Computed values

An O atom (bonded to 2 Ga and 1 Zn; 3.45 Å from the defect) at an O vacancy (charge +2; the missing O was bonded to 1 Ga and 3 Zn; nearest metals Zn at 2.3 Å, Zn at 2.4 Å, Zn at 2.7 Å, Ga at 3.0 Å and Ga at 3.5 Å) in non-crystalline Ga-Zn oxide of metal composition Ga:Zn = 1:2 was studied in HSE06 on r2SCAN geometries (remark: such values missed their lab check; a learned potential made the glass), where its ¹⁷O QCC (C_Q) equals 5.86 MHz.

Within LAK on r2SCAN geometries, an O atom (bonded to 1 Ga and 2 Zn; 3.16 Å from the defect) at an O vacancy holding two H (charge 0; as two H on metals; the missing O was bonded to 3 Ga and 1 Zn; nearest metals Ga at 1.7 Å, Ga at 2.0 Å, Ga at 2.4 Å, Zn at 2.7 Å and Ga at 3.5 Å) in amorphous phase of In-Ga-Zn-O with 1:4:1 cation stoichiometry (remark: such values missed their lab check; a learned potential made the glass) is found to have a ¹⁷O QCC (C_Q) of 4.24 MHz.

An O atom (bonded to 4 In; 3.68 Å from the defect) at an O vacancy (charge +2; the missing O was bonded to 3 In; nearest metals In at 2.1 Å, In at 2.2 Å, In at 2.4 Å, In at 2.8 Å and In at 3.3 Å) in amorphous In2O3 was studied in HSE06 on r2SCAN geometries (remark: such values missed their lab check; a learned potential made the glass), where its ¹⁷O QCC (C_Q) equals 1.29 MHz.

An O atom (bonded to 3 In and 1 Ga; 2.97 Å from the defect) at interstitial H (charge +1; as a hydroxyl; nearest metals In at 2.5 Å, In at 2.6 Å, In at 2.7 Å, In at 2.7 Å and Ga at 3.2 Å) in non-crystalline In-Ga oxide of metal composition In:Ga = 2:1 was studied in r2SCAN (remark: such values missed their lab check; a learned potential made the glass), where its ¹⁷O QCC (C_Q) equals 2.74 MHz and its EFG tensor asymmetry equals 0.44.

Within LAK on r2SCAN geometries, an O atom (bonded to 4 In; 3.29 Å from the defect) at an O vacancy (charge 0; the missing O was bonded to 4 In; nearest metals In at 1.5 Å, In at 2.2 Å, In at 2.2 Å, In at 2.5 Å and In at 3.7 Å) in amorphous In-Ga oxide (In:Ga = 3:1) (remark: such values missed their lab check; a learned potential made the glass) is found to have a ¹⁷O QCC (C_Q) of -2.06 MHz.

An O atom (bonded to 4 In; 3.28 Å from the defect) at an O vacancy holding one H (charge +1; as H on metal; the missing O was bonded to 2 In and 2 Zn; nearest metals Zn at 1.9 Å, Zn at 2.0 Å, In at 2.2 Å, In at 2.4 Å and Ga at 3.3 Å) in amorphous In-Ga-Zn oxide (In:Ga:Zn = 5:1:3) was studied in LAK on r2SCAN geometries (remark: such values missed their lab check; a learned potential made the glass), where its ¹⁷O QCC (C_Q) equals -2.82 MHz.

An O atom (bonded to 2 Ga and 1 Zn; 2.94 Å from the defect) at an O vacancy (charge +2; the missing O was bonded to 2 Ga and 1 Zn; nearest metals Zn at 2.5 Å, Ga at 2.9 Å, Ga at 2.9 Å, Zn at 2.9 Å and Ga at 3.1 Å) in non-crystalline Ga-Zn oxide of metal composition Ga:Zn = 1:1 was studied in r2SCAN (remark: such values missed their lab check; a learned potential made the glass; includes a lasting rearrangement of the glass), where its ¹⁷O QCC (C_Q) equals 6.35 MHz and its EFG tensor asymmetry equals 0.31.

Within r2SCAN, an O atom (bonded to 2 Ga and 1 Zn at 1.81 to 1.97 Å) in amorphous phase of In-Ga-Zn-O with 1:1:2 cation stoichiometry (defect-free, melt-quenched sample 8) (remark: such values missed their lab check; a learned potential made the glass) is found to have a ¹⁷O QCC (C_Q) of 4.82 MHz and an EFG tensor asymmetry of 0.69.

An O atom (bonded to 1 In and 3 Zn; 3.22 Å from the defect) at interstitial H (charge -1; as H on metal; nearest metals Zn at 1.6 Å, Zn at 1.6 Å, Zn at 2.6 Å, Zn at 2.7 Å and Zn at 2.9 Å) in non-crystalline In-Zn oxide of metal composition In:Zn = 1:5 was studied in HSE06 on r2SCAN geometries (remark: such values missed their lab check; a learned potential made the glass; the structure isn't a minimum in HSE06; usually not the lowest form at this charge; includes a lasting rearrangement of the glass), where its ¹⁷O QCC (C_Q) equals -2.24 MHz.

Within LAK on r2SCAN geometries, an O atom (bonded to 2 Ga and 1 Zn; 2.19 Å from the defect) at interstitial H (charge -1; as a hydroxyl; nearest metals Ga at 2.4 Å, Zn at 2.5 Å, Ga at 2.7 Å, Zn at 2.8 Å and Ga at 2.9 Å) in non-crystalline Ga-Zn oxide of metal composition Ga:Zn = 2:1 (remark: such values missed their lab check; a learned potential made the glass; metals trap two of the electrons; includes a lasting rearrangement of the glass) is found to have a ¹⁷O QCC (C_Q) of 4.83 MHz.

An O atom (bonded to 2 In and 2 Zn; 3.78 Å from the defect) at interstitial H (charge +1; as a hydroxyl; nearest metals Zn at 2.4 Å, Zn at 2.4 Å, Zn at 2.5 Å, Zn at 2.7 Å and In at 2.7 Å) in amorphous phase of In-Ga-Zn-O with 1:1:4 cation stoichiometry was studied in HSE06 on r2SCAN geometries (remark: such values missed their lab check; a learned potential made the glass), where its ¹⁷O QCC (C_Q) equals -3.11 MHz.

An O atom (bonded to 2 In and 2 Zn; 3.49 Å from the defect) at interstitial H (charge -1; as H on metal; nearest metals In at 1.8 Å, In at 2.7 Å, Zn at 2.9 Å, In at 2.9 Å and Zn at 3.5 Å) in non-crystalline In-Zn oxide of metal composition In:Zn = 1:1 was studied in LAK on r2SCAN geometries (remark: such values missed their lab check; a learned potential made the glass; the structure isn't a minimum in HSE06; usually not the lowest form at this charge), where its ¹⁷O QCC (C_Q) equals -2.38 MHz.